Calculated properties

Compound	Case	Functional	Remark	Desorption energy of the gas-phase product [eV]
hydroxylated α-cristobalite SiO2(101) (4.9 OH/nm², single silanols)	etch step (*O)TiF3 + HF(g) → *OH + TiF4(g) (HF breaking the last Ti-O back bond; once the site has reacted with 2 HF; Ti in place of the reacting Si atom; the site also has a dative bond to *OH), 1.63 nm² cell	RPBE//r2SCAN+rVV10	not checked against measurements; a better way to the gas may need less	-0.35